When Ca3SiO in Imma is calculated with mBJ, the mean electron effective mass is 0.14 m_e. When HgK2Te2 in C2/m, no. 12 is calculated with SG4, the mean electron effective mass is 0.32 m_e. When Bi2LiK2Cs3 in R-3m, no. 166 is calculated with rev-vdW-DF2, the mean electron effective mass is 0.11 m_e. We ran DFT-HSE06 on CdInPSe in R3m and found that its mean electron effective mass is 0.09 m_e. We ran PBEsol+D3 on Sn2SrBa3O8 in Amm2, no. 38 and found that its mean electron effective mass is 0.37 m_e. We ran DFT-r2SCAN on GaAlSiO5 in Cmc21, no. 36 and found that its mean electron effective mass is 0.42 m_e. When Na3Cs3As2 in R-3m, no. 166 is calculated with DFT-PBEsol (remark: doubtful: the gap is so narrow that the bands may be inverted), the mean electron effective mass is 0.12 m_e. When Ga2Al3N3As2 in C2, no. 5 is calculated with DFT-r2SCAN (remark: doubtful), the mean electron effective mass is 0.16 m_e. When a 2D sheet of BiTe2 in C2/m, no. 12 (layer number N = 1) is calculated with r2SCAN+rVV10, the mean electron effective mass is 0.19 m_e. We ran BEEF-vdW on Zn3HgS3Se in R3m, no. 160 and found that its mean electron effective mass is 0.11 m_e. We ran DFT-r2SCAN on Sc2Te3 in R-3c (remark: doubtful) and found that its mean electron effective mass is 0.75 m_e. We ran HSE12+SOC on BaSbSe2F in P21/c, no. 14 (remark: doubtful: differences from other cells or methods may come from unequal k-meshes, smearings or other settings) and found that its mean electron effective mass is 0.38 m_e. We ran optB88-vdW on Pd2SrBaTe2 in Pc, no. 7 and found that its mean electron effective mass is 0.24 m_e. We ran DFT-PBEsol on Bi2Sr2KRb in P4mm, no. 99 and found that its mean electron effective mass is 0.15 m_e. We ran optB88-vdW on Re2SSe3 in P-1, no. 2 and found that its mean electron effective mass is 0.77 m_e. When Zn4Al3InN4O4 in P1 is calculated with DFT-r2SCAN, the mean electron effective mass is 0.26 m_e. When SrYLuF8 in C2 is calculated with DFT-r2SCAN, the mean electron effective mass is 0.83 m_e. When SnCa2SiO6 in C2/m, no. 12 is calculated with DFT-PBEsol, the mean electron effective mass is 0.40 m_e. We ran DFT-PBEsol on SnPbK2As2 in P3m1, no. 156 and found that its mean electron effective mass is 0.19 m_e. We ran DFT-r2SCAN on wurtzite-stannite Cu2MgSiS4 and found that its mean electron effective mass is 0.27 m_e. We ran DFT-HSE06 on GaCd2CuTe4 in I-42m, no. 121 and found that its mean electron effective mass is 0.10 m_e. When Bi2Ag3CuO6 in Pc, no. 7 is calculated with DFT-r2SCAN, the mean electron effective mass is 1.86 m_e. When a sheet of H4NI in P4/nmm (1 layer) is calculated with r2SCAN+D3(BJ), the mean electron effective mass is 0.52 m_e. When HfK2H2F4 in Amm2, no. 38 is calculated with optB86b-vdW, the mean electron effective mass is 0.99 m_e.